{"formula": "orthorhombic Li2Ga2Te3Se", "sg": "Fmm2", "xc": "DFT (PBEsol)", "formation energy per atom [eV atom⁻¹]": -0.6}
{"formula": "trigonal VAlBi", "sg": "P3112", "xc": "AM05", "remark": "doubtful: it includes the strain energy of another functional's geometry", "formation energy per atom [eV atom⁻¹]": 0.2}
{"formula": "chalcopyrite CuBS2", "xc": "DFT (PBEsol)", "formation energy per atom [eV atom⁻¹]": -0.4}
{"formula": "orthorhombic lanthanum tritelluride", "sg": "Cmcm", "xc": "MACE-MPA-0 (machine-learned potential)", "remark": "doubtful: it includes the strain energy of another functional's geometry", "formation energy per atom [eV atom⁻¹]": -1.1}
{"formula": "orthorhombic magnesium silicon nitride", "xc": "r2SCAN meta-GGA", "remark": "doubtful: it includes the strain energy of another functional's geometry", "formation energy per atom [eV atom⁻¹]": -1.4}
{"formula": "monoclinic Pd8Sn3PbGe4", "sg": "Cm", "xc": "DFT-LDA", "formation energy per atom [eV atom⁻¹]": -0.5}
{"formula": "rhombohedral Sn3SeS5", "sg": "R3", "xc": "DFT-LDA", "remark": "doubtful: it includes the strain energy of another functional's geometry", "formation energy per atom [eV atom⁻¹]": -0.5}
{"formula": "α-cristobalite germania", "xc": "LAK", "formation energy per atom [eV atom⁻¹]": -1.8, "lab value": "GeO2 (phase not stated): formation enthalpy = -538 kJ/mol (298 K)"}
{"formula": "CoRhAg2Cu4", "sg": "P4/nmm", "xc": "r2SCAN meta-GGA", "remark": "doubtful: it includes the strain energy of another functional's geometry", "formation energy per atom [eV atom⁻¹]": 0.2}
{"formula": "monoclinic Mg2Cd6S3Se5", "sg": "Cm", "xc": "DFT-LDA", "formation energy per atom [eV atom⁻¹]": -0.8}
{"formula": "WMoS4", "case": "nanosheet", "xc": "DFT (PBEsol)", "formation energy per atom [eV atom⁻¹]": -1.0}
{"formula": "rhombohedral AlTaCSi", "sg": "R3m", "xc": "r2SCAN meta-GGA", "formation energy per atom [eV atom⁻¹]": -0.2}
{"formula": "orthorhombic WMoPt2", "sg": "Pmm2", "xc": "MACE-MPA-0 (machine-learned potential)", "formation energy per atom [eV atom⁻¹]": -0.3}
{"formula": "trigonal CdMnTe2", "sg": "P-3m1", "xc": "DFT-LDA", "formation energy per atom [eV atom⁻¹]": 0.0}
{"formula": "rhombohedral NaLiTaNbS6", "sg": "R3", "xc": "optB88-vdW", "formation energy per atom [eV atom⁻¹]": -1.2}
{"formula": "rhombohedral zinc germanium nitride", "sg": "R3m", "xc": "SevenNet-l3i5+D3(BJ) (machine-learned potential)", "formation energy per atom [eV atom⁻¹]": -0.1}
{"formula": "monoclinic InGa2Al2As2P3", "sg": "Cm", "xc": "PBE+D3", "remark": "doubtful: it includes the strain energy of another functional's geometry", "formation energy per atom [eV atom⁻¹]": -0.4}
{"formula": "orthorhombic Sr3SnHf2O9", "sg": "Cmmm", "xc": "MACE-MPA-0+D3(BJ) (machine-learned potential)", "formation energy per atom [eV atom⁻¹]": -3.2}
{"formula": "rhombohedral InGa4P5", "sg": "R3m", "xc": "DFT (PBEsol)", "formation energy per atom [eV atom⁻¹]": -0.3}
{"formula": "YGe2TaO8", "sg": "I-4", "xc": "DFT (PBEsol)", "formation energy per atom [eV atom⁻¹]": -2.5}
{"formula": "RuCoSi2", "sg": "P21", "xc": "DFT (PBE)", "remark": "doubtful: it includes the strain energy of another functional's geometry", "formation energy per atom [eV atom⁻¹]": -0.5}
{"formula": "tetragonal Ru2GaAl", "sg": "P4/mmm", "xc": "DFT (PBEsol)", "formation energy per atom [eV atom⁻¹]": -0.5}
{"formula": "monoclinic Hf2P3I3", "sg": "Pm", "case": "nanosheet, layer count 1", "xc": "PBE+D3(BJ)", "formation energy per atom [eV atom⁻¹]": -0.5}
{"formula": "Al3GaAs4", "sg": "P-43m", "xc": "DFT (PBEsol)", "formation energy per atom [eV atom⁻¹]": -0.4}